Calculated properties

We ran HSE06 on the (100) surface of Cd4SSe2Te (I-42m, no. 121) (9.2 Å film) (remark: doubtful: the cell's symmetry or starting geometry may have kept it from a lower structure) and found that its E_vac − E_VBM is 4.92 eV.
When the (010) surface of Cd3Se2Te (Fdd2, no. 43) (19.8 Å film) is calculated with PBEsol, the E_vac − E_VBM is 5.50 eV.
We ran TM on the (100) surface of Hg2MgTe3 (Cmc21, no. 36) (6.9 Å film) and found that its E_vac − E_VBM is 5.57 eV.
When the (010) surface of AuBa2N2 (C2/c, no. 15) (4.3 Å film) is calculated with r²SCAN, the E_vac − E_VBM is 1.66 eV.
We ran HSE06 on the (10-10) surface of AlFeCu2O4 (P-3m1, no. 164) (4.9 Å film) (remark: doubtful: this k-mesh is coarse for a metal) and found that its E_vac − E_VBM is 5.70 eV.
We ran SG4 on a (010)-oriented film of CdMg5S6 (about 11 Å thick ({110} on the underlying cubic axes), with Se for the outermost S) and found that its E_vac − E_VBM is 4.58 eV.
We ran PBEsol on the (100) surface of GaInNa2Se4 (I-4, no. 82) (10.1 Å film) and found that its E_vac − E_VBM is 5.41 eV.
We ran r²SCAN on the (101) surface of InCa4Sb (P4/mmm, no. 123) (12.9 Å film) and found that its E_vac − E_VBM is 2.44 eV.
When the (100) surface of AcHO2 (P21, no. 4) (4.2 Å film) is calculated with MS2, the E_vac − E_VBM is 4.64 eV.
When a (11-20) film of Ga4AlN2P3 (about 7 Å thick (on the ordered crystal's own axes), with As for the outermost P) is calculated with r²SCAN, the E_vac − E_VBM is 5.53 eV.
When the (010) surface of CoPSe (Pca21) (11.1 Å film) is calculated with PBEsol, the E_vac − E_VBM is 5.26 eV.
We ran HSE06 on the (100) surface of Ga2MgGeN4 (I-42m, no. 121) (11.4 Å film) and found that its E_vac − E_VBM is 6.58 eV.
We ran HSE06 on the (11-20) surface of MgPb2Sn2S5 (R3m) (4.0 Å film) and found that its E_vac − E_VBM is 5.32 eV.
We ran HSE06 on the (110) surface of Bi2SeO6 (Ccce, no. 68) (5.3 Å film) and found that its E_vac − E_VBM is 7.15 eV.
We ran HSEsol on the (010) surface of CsRbTlSb (Imm2) (12.4 Å film) and found that its E_vac − E_VBM is 2.03 eV.
We ran HSE06 on the (100) surface of Ga4InP4Sb (Imm2, no. 44) (7.9 Å film) and found that its E_vac − E_VBM is 5.54 eV.
We ran r²SCAN on the (11-20) surface of BiKSeTe (R3m, no. 160) (6.6 Å film) and found that its E_vac − E_VBM is 4.52 eV.
Experiment gives CdSe (wurtzite, P63mc) an ionisation energy of 6.62 eV ((110) face, photothreshold). We ran r²SCAN on the (110) surface of zinc blende cadmium selenide (4.3 Å film) and found that its E_vac − E_VBM is 5.99 eV.
When the (100) surface of SnCd2GeP4 (I-4, no. 82) (14.5 Å film) is calculated with MS0, the E_vac − E_VBM is 5.15 eV.
When the (010) surface of AlIn2NP2 (Imm2, no. 44) (3.9 Å film) is calculated with HLE16, the E_vac − E_VBM is 5.86 eV.
We ran TASK on a (001) film of NaP (about 10 Å thick) and found that its E_vac − E_VBM is 2.23 eV.
We ran HSE06 on P at the N position (site 1 of 3) in a sheet of copper(II) tetracyanoborate (CuB2C8N8) (1 in 8) (remark: doubtful) and found that its E_vac − E_VBM is 7.62 eV.
When the (100) surface of BeCd3Te4 (I-42m) (15.7 Å film) is calculated with r²SCAN, the E_vac − E_VBM is 5.67 eV.
When the (111) surface of cubic cesium hafnium bromide (6.2 Å film) is calculated with PBEsol, the E_vac − E_VBM is 6.33 eV.
When the (100) surface of AuYO (P4/nmm, no. 129) (9.5 Å film) is calculated with SG4, the E_vac − E_VBM is 3.64 eV.
When the (11-20) surface of Hg2Cd3STe4 (R3m, no. 160) (6.8 Å film) is calculated with LDA, the E_vac − E_VBM is 5.39 eV.
When the (010) surface of Ba2CN2Br2 (C2/m, no. 12) (11.5 Å film) is calculated with TASK, the E_vac − E_VBM is 4.62 eV.
We ran LDA on a sheet of TiMo4S8Se2 (remark: doubtful) and found that its E_vac − E_VBM is 5.99 eV.
When the (010) surface of Sn2Te5 (C2/m, no. 12) (4.3 Å film) is calculated with BEEF-vdW, the E_vac − E_VBM is 5.12 eV.
We ran PBEsol on the (001) surface of SnBa2Te3 (C2/c, no. 15) (13.6 Å film) and found that its E_vac − E_VBM is 4.01 eV.
We ran PBEsol on the (10-10) surface of AlIrF6 (R-3, no. 148) (4.3 Å film) and found that its E_vac − E_VBM is 7.23 eV.
We ran r²SCAN on an isolated sheet of MnTe2S6 (C2/m, no. 12) (1 layer) and found that its E_vac − E_VBM is 5.73 eV.